{"formula": "Au2Sc5Si2", "sg": "Cmce", "xc": "DFT (r2SCAN)", "orbital-resolved DOS at EF for Sc 3d (eV⁻¹ per Sc atom)": 0.87, "orbital-resolved DOS at EF for Au 5d (eV⁻¹ per Au atom)": 0.065, "orbital-resolved DOS at EF for Si 3p (eV⁻¹ per Si atom)": 0.21}
{"formula": "CoFeV2", "sg": "P4/mmm", "xc": "DFT (r2SCAN)", "orbital-resolved DOS at EF for V 3d (eV⁻¹ per V atom)": 1.07, "orbital-resolved DOS at EF for Fe 3d (eV⁻¹ per Fe atom)": 0.65, "orbital-resolved DOS at EF for Co 3d (eV⁻¹ per Co atom)": 0.23}
{"formula": "Cu2Mn3Pd7", "sg": "Fmmm", "xc": "DFT (r2SCAN)", "orbital-resolved DOS at EF for Mn 3d (eV⁻¹ per Mn atom)": 0.18, "orbital-resolved DOS at EF for Pd 4d (eV⁻¹ per Pd atom)": 0.24, "orbital-resolved DOS at EF for Cu 3d (eV⁻¹ per Cu atom)": 0.12}
{"formula": "Sc4GeS2", "sg": "Cmcm", "xc": "DFT (r2SCAN)", "orbital-resolved DOS at EF for Sc 3d (eV⁻¹ per Sc atom)": 0.97, "orbital-resolved DOS at EF for Ge 4s (eV⁻¹ per Ge atom)": 0.005, "orbital-resolved DOS at EF for Ge 4p (eV⁻¹ per Ge atom)": 0.098, "orbital-resolved DOS at EF for S 3p (eV⁻¹ per S atom)": 0.055}
{"formula": "Y12Fe6Al", "sg": "Im-3", "xc": "DFT (r2SCAN)", "orbital-resolved DOS at EF for Y 4d (eV⁻¹ per Y atom)": 0.81, "orbital-resolved DOS at EF for Fe 3d (eV⁻¹ per Fe atom)": 0.56, "orbital-resolved DOS at EF for Al 3p (eV⁻¹ per Al atom)": 0.35}
{"formula": "GaZr4N3", "sg": "P63/mmc", "xc": "DFT (r2SCAN)", "orbital-resolved DOS at EF for Ga 4s (eV⁻¹ per Ga atom)": 0.024, "orbital-resolved DOS at EF for Ga 4p (eV⁻¹ per Ga atom)": 0.15, "orbital-resolved DOS at EF for Zr 4d (eV⁻¹ per Zr atom)": 0.38, "orbital-resolved DOS at EF for N 2p (eV⁻¹ per N atom)": 0.061}
{"formula": "Ca2Ga4Pt3Si", "sg": "P-4m2", "xc": "DFT (r2SCAN)", "orbital-resolved DOS at EF for Ca 3d (eV⁻¹ per Ca atom)": 0.32, "orbital-resolved DOS at EF for Pt 5d (eV⁻¹ per Pt atom)": 0.25, "orbital-resolved DOS at EF for Ga 4s (eV⁻¹ per Ga atom)": 0.059, "orbital-resolved DOS at EF for Ga 4p (eV⁻¹ per Ga atom)": 0.38, "orbital-resolved DOS at EF for Si 3p (eV⁻¹ per Si atom)": 0.22}
{"formula": "CuHfPd6", "sg": "P4/mmm", "xc": "DFT (r2SCAN)", "orbital-resolved DOS at EF for Hf 5d (eV⁻¹ per Hf atom)": 0.33, "orbital-resolved DOS at EF for Pd 4d (eV⁻¹ per Pd atom)": 0.67, "orbital-resolved DOS at EF for Cu 3d (eV⁻¹ per Cu atom)": 0.24}